Computed values

compound; space group; system; theory; remark; result
SrCa; P4/mmm, #123; -; r2SCAN meta-GGA; -; "D(E) averaged from about 0.2 eV below to about 0.2 eV above EF 1.255 states/eV per atom; avg. Fermi velocity vF 3.646 10⁵ m/s"
SnGe6Pb; Pm; +2% biaxial strain in the (100) plane; DFT (PBEsol); -; D(E) averaged from about 0.2 eV below to about 0.2 eV above EF 0.125 states/eV per atom
La2PdO4; I4/mmm, #139; same cell size and shape as La2CuO4; DFT (PBEsol); doubtful; D(E) averaged from about 0.2 eV below to about 0.2 eV above EF 0.305 states/eV per atom
D022 tantalum trialuminide; -; uniaxially strained by +2% along [001], zero transverse strain; DFT (PBE); -; "D(E) averaged from about 0.2 eV below to about 0.2 eV above EF 0.176 states/eV per atom; avg. Fermi velocity vF 3.504 10⁵ m/s; E_strain 5.221 meV/atom; uniaxial stress (+ tensile, − compressive) 5.228 GPa"
PbGe4; I-4m2; +3.6% biaxial strain in the (001) plane; r2SCAN meta-GGA; -; D(E) averaged from about 0.2 eV below to about 0.2 eV above EF 0.092 states/eV per atom
SbGa2AlN4; P-42m; -; DFT (PBE); -; D(E) averaged from about 0.2 eV below to about 0.2 eV above EF 0.224 states/eV per atom
RuPt2Ni; P4/mmm, #123; [110] axis strained uniaxially by -1.2%; SCAN; -; "D(E) averaged from about 0.2 eV below to about 0.2 eV above EF 1.332 states/eV per atom; E_strain 2.875 meV/atom; uniaxial stress (+ tensile, − compressive) -5.718 GPa"
Pb2SbAuTe5; P3m1, #156; -; optB88-vdW; -; D(E) averaged from about 0.2 eV below to about 0.2 eV above EF 0.626 states/eV per atom
eta-AuSn4; Ccce, #68; (010) biaxial strain, ε = +1.6%; DFT (PBE); -; "D(E) averaged from about 0.2 eV below to about 0.2 eV above EF 0.449 states/eV per atom; average of the two in-plane principal stresses (tension taken as positive) 0.802 GPa"
CoCu; Cmmm, #65; at 6 GPa; DFT (PBEsol); -; "D(E) averaged from about 0.2 eV below to about 0.2 eV above EF 0.995 states/eV per atom; avg. Fermi velocity vF 3.313 10⁵ m/s; spin polarisation near the Fermi level -65.81 %; maximum atom-resolved spin moment 1.602 μ_B"
MnFe2Ni3; P4/mmm, #123; (001) biaxial strain, ε = +0.5%; DFT (PBEsol); -; "D(E) averaged from about 0.2 eV below to about 0.2 eV above EF 1.019 states/eV per atom; spin polarisation near the Fermi level 23.49 %; maximum atom-resolved spin moment 2.497 μ_B; E_strain 0.483 meV/atom; average of the two in-plane principal stresses (tension taken as positive) 1.585 GPa"
TaWTe4; -; 2D form; r2SCAN meta-GGA; -; D(E) averaged from about 0.2 eV below to about 0.2 eV above EF 0.586 states/eV per atom
LuReNiAl; F-43m, #216; (001) biaxial strain, ε = +2.4%; DFT (PBEsol); -; "D(E) averaged from about 0.2 eV below to about 0.2 eV above EF 0.820 states/eV per atom; E_strain 8.956 meV/atom; average of the two in-plane principal stresses (tension taken as positive) 4.049 GPa"
rock-salt titanium monocarbide; -; -; SCAN; -; "D(E) averaged from about 0.2 eV below to about 0.2 eV above EF 0.129 states/eV per atom; direction-averaged Drude plasma frequency 3.846 eV; ρ × λ (directional average) 23.15 10⁻¹⁶ Ω m²"
CdSn3O4; Pmm2, #25; -; PBE+D3; doubtful; D(E) averaged from about 0.2 eV below to about 0.2 eV above EF 0.097 states/eV per atom
LuTmIn2; Fm-3m, #225; -; LDA (VWN); -; "D(E) averaged from about 0.2 eV below to about 0.2 eV above EF 3.104 states/eV per atom; avg. Fermi velocity vF 1.187 10⁵ m/s; spin polarisation near the Fermi level -79.91 %; maximum atom-resolved spin moment 1.193 μ_B"
CuZr; Cm, #8; +1.5% biaxial strain parallel to (001), zero out-of-plane strain; DFT (PBE); -; "D(E) averaged from about 0.2 eV below to about 0.2 eV above EF 1.087 states/eV per atom; E_strain 5.533 meV/atom; average of the two in-plane principal stresses (tension taken as positive) 3.626 GPa"
α-molybdenum diboride; P6/mmm, #191; same cell size and shape as TaB2; DFT (PBEsol); -; "D(E) averaged from about 0.2 eV below to about 0.2 eV above EF 0.531 states/eV per atom; avg. Fermi velocity vF 6.086 10⁵ m/s"
alpha-Sr2VO4; -; -; DFT-LDA; -; "D(E) averaged from about 0.2 eV below to about 0.2 eV above EF 0.337 states/eV per atom; spin polarisation near the Fermi level 75.27 %; maximum atom-resolved spin moment 0.552 μ_B"
ZrBi; P63/mmc; -; DFT (PBEsol); -; D(E) averaged from about 0.2 eV below to about 0.2 eV above EF 0.466 states/eV per atom
chromium mononitride; P-6m2, #187; +2.25% [1-100]/[11-20] shear strain; rev-vdW-DF2; -; "D(E) averaged from about 0.2 eV below to about 0.2 eV above EF 0.696 states/eV per atom; avg. Fermi velocity vF 3.305 10⁵ m/s; E_strain 3.246 meV/atom; tangential stress 5.790 GPa"
InYAs2N4; P-4m2, #115; -; DFT (PBE); -; D(E) averaged from about 0.2 eV below to about 0.2 eV above EF 0.066 states/eV per atom
NiAs-type SnCu; P63/mmc; -0.5% uniaxial strain along [0001]; DFT (PBEsol); -; "D(E) averaged from about 0.2 eV below to about 0.2 eV above EF 0.309 states/eV per atom; avg. Fermi velocity vF 11.37 10⁵ m/s; E_strain 0.214 meV/atom; uniaxial stress (+ tensile, − compressive) -0.817 GPa"
Sn2GeSi; Pmm2; +1.5% biaxial strain in the (100) plane, other dimensions held; rSCAN; -; D(E) averaged from about 0.2 eV below to about 0.2 eV above EF 0.045 states/eV per atom